matlockite-type BaBrF (P4/nmm) | r2SCAN meta-GGA | lattice thermal conductivity along a at 300 K by the Boltzmann equation in r2SCAN 2.65 W/(m K) | lattice thermal conductivity along b at 300 K by the Boltzmann equation in r2SCAN 2.65 W/(m K) | lattice thermal conductivity along c at 300 K by the Boltzmann equation in r2SCAN 1.73 W/(m K) | free path beyond which half of the heat is carried at 300 K by the Boltzmann equation in r2SCAN 11.3 nm | mean lattice thermal conductivity with one isotope of each element at 300 K by the Boltzmann equation in r2SCAN 2.36 W/(m K) | share of the heat-carrying phonons' scattering that is by four-phonon collisions at 300 K by the Boltzmann equation in r2SCAN 14.9 %